Calculated properties

According to r²SCAN, orthorhombic CuNb2 (#69) has a net magnetic moment of 0.00 μB/atom.